Ga2SbAs [I-42d] was studied in r2SCAN+rVV10, where its VBM-referenced center of mass of the occupied Sb 5p partial DOS equals -2.86 eV, its As 4s PDOS per atom integrated over occupied states equals 1.4, its VBM-referenced center of mass of the occupied As 4s partial DOS equals -11.30 eV, its As 4p PDOS per atom integrated over occupied states equals 3.6 and its VBM-referenced center of mass of the occupied As 4p partial DOS equals -3.39 eV.